First-principles data

| Formula | Space group | Case | Theory | Remark | Surface energy [J/m²] | lab value |
|---|---|---|---|---|---|---|
| Mn₂LaSi₂(101) slab | I4/mmm | thickness t = 3.7 Å | BLYP | doubtful: it includes the strain energy of another functional's geometry | 1.23 | - |
| NiPtFe₂(110) slab | Pmmm | thickness t = 4.2 Å | GGA-PBEsol | - | 2.21 | - |
| LiCuHBr | R3m | (11-20) surface, 7.5 Å film | GGA-PBE | - | 0.09 | - |
| Nb₂CrCN₂(010) slab | Imm2 | thickness t = 8.6 Å | r2SCAN meta-GGA | - | 1.34 | - |
| theta-aluminum(III) oxide(001) slab | - | thickness t = 22.0 Å | rigid-ion Morse (force field) | - | 2.47 | Al2O3 (phase not stated): mean surface energy = 0.905 J/m² (polycrystal) |
| tetragonal perovskite strontium hafnium oxide(100) slab | - | thickness t = 11.6 Å | GGA-PBE | - | 1.16 | - |
| ordered Hf₀.₂Zr₀.₈N(001) slab | I4/m | thickness t = 9.1 Å | vdW-DF-C09 | doubtful: it includes the strain energy of another functional's geometry | 2.03 | - |
| ordered Sc₀.₅In₀.₅N(010) slab | Cmmm | thickness t = 11.5 Å | GGA-PBE | - | 0.91 | - |
| zincblende zinc monosulfide(110) slab | F-43m | thickness t = 7.7 Å | GGA-PBE | - | 0.40 | - |
| FeCoPd2 | Pmmm | (110) surface, 8.8 Å film | r2SCAN meta-GGA | doubtful: it includes the strain energy of another functional's geometry | 1.71 | - |
| In2Ga3P5 | Imm2 | (100) surface, 4.0 Å film | PET-OMAD-S (machine-learned potential) | - | 0.65 | - |
| NiCoSrAs₂(100) slab | I-4m2 | thickness t = 8.1 Å | SevenNet-l3i5 (machine-learned potential) | - | 0.55 | - |
| chromium disilicide(110) slab | I4/mmm | thickness t = 13.1 Å | GGA-PBE | doubtful | 2.00 | - |
| ordered SnSe₀.₅Te₀.₅(11-20) slab | R-3m | thickness t = 4.3 Å | SevenNet-l3i5 (machine-learned potential) | - | 0.14 | - |
| ZnCuS₂(11-20) slab | P3m1 | thickness t = 7.5 Å | PET-MAD-S 1.6 (machine-learned potential) | - | 0.53 | - |
| α-cristobalite SiO2 | P41212 | (001) surface, 5.3 Å film | SevenNet-l3i5 (machine-learned potential) | - | 1.92 | SiO2 (amorphous): mean surface energy = 0.259 J/m² (296 K, surface enthalpy, dried precipitated silica gel, heat of solution calorimetry) |
| C54 TiGe2 | Fddd | (001) surface, 11.0 Å film | r2SCAN meta-GGA | doubtful: it includes the strain energy of another functional's geometry | 1.68 | - |
| rocksalt calcium monotelluride(110) slab | Fm-3m | thickness t = 8.9 Å | GGA-PBEsol | - | 0.66 | - |
| Mg3Zn2O5 | Immm | (001) surface, 15.1 Å film | rigid-ion Morse (force field) | - | 1.96 | - |
| WTiO₅(100) slab | Pmn2₁ | thickness t = 5.7 Å | GGA-PBE | - | 0.58 | - |
| Al3Ag | Pm-3m | (111) surface, 9.3 Å film | revPBE | doubtful: it includes the strain energy of another functional's geometry | 0.43 | - |
| Sn2Si3C4Ge | P3m1 | (11-20) surface, 6.9 Å film | revPBE | doubtful: it includes the strain energy of another functional's geometry | 1.05 | - |
| AgCuAl2 | P-6m2 | (11-20) surface, 7.1 Å film | r2SCAN+SOC | doubtful: it includes the strain energy of another functional's geometry | 0.94 | - |
| ordered Mg₀.₅Cd₀.₅S(11-20) slab | R3m | thickness t = 6.1 Å | PET-OMat-S (machine-learned potential) | - | 0.48 | - |
| zincblende gallium monophosphide(110) slab | - | thickness t = 3.9 Å | PBE+D3(BJ) | - | 0.82 | surface energy = 0.94 J/m² ((110) face, fracture energy, fracture experiments) |
| hexagonal zinc telluride(11-20) slab | P6₃mc | thickness t = 8.5 Å | r2SCAN+D3(BJ) | doubtful: it includes the strain energy of another functional's geometry | 0.40 | ZnTe (F-43m): surface energy = 0.56 J/m² ((110) face, fracture energy, fracture experiments) |
| Sn₃CGe₂(11-20) slab | P3m1 | thickness t = 6.2 Å | PBE+rVV10L | doubtful: it includes the strain energy of another functional's geometry | 0.43 | - |
| L10 AuPd(110) slab | - | thickness t = 6.0 Å | GGA-PBE | doubtful: it includes the strain energy of another functional's geometry | 1.28 | - |
| half-Heusler PtMnSb(110) slab | - | thickness t = 8.8 Å | GGA-PBEsol | doubtful: it includes the strain energy of another functional's geometry | 1.34 | - |
| titanium monosilicide(010) slab | Cmmm | thickness t = 12.5 Å | PW91 | doubtful: it includes the strain energy of another functional's geometry | 1.10 | - |
| AlAuAsBr(010) slab | Cc | thickness t = 9.1 Å | GGA-PBE | doubtful: it includes the strain energy of another functional's geometry | 0.25 | - |
| Co2NiSi6 | Immm | (100) surface, 3.8 Å film | MACE-MPA-0 (machine-learned potential) | - | 1.52 | - |